Calculated properties

Crystal & Space group & System & Theory & Remark & Average phonon-defect scattering rate at 2 THz due to the mass difference only [ns⁻¹] & Average phonon-defect scattering rate at 3 THz due to the mass difference only [ns⁻¹] & Average phonon-defect scattering rate at 4 THz due to the mass difference only [ns⁻¹] & Average phonon-defect scattering rate at 6 THz due to the mass difference only [ns⁻¹] & Average phonon-defect scattering rate at 8 THz due to the mass difference only [ns⁻¹] & Average phonon-defect scattering rate at 12 THz due to the mass difference only [ns⁻¹] \\
\hline
4H-SiC & P63mc & Na on Si's site, 4H polytype, quasi-cubic (k) Si site, neutral, 3 unpaired electrons, 1e20 defects/cm³ & HSE06 (partly with r²SCAN force constants) + T-matrix and Boltzmann transport & the same calculation in r2SCAN missed its lab check; leaves out scattering by the defect's spin or reorientation; the change in the bonds probably reaches beyond the atoms calculated; from a small supercell, whose images affect the defect strongly & 0.0023 & 0.012 & 0.040 & 0.23 & 1.3 & 7.4 \\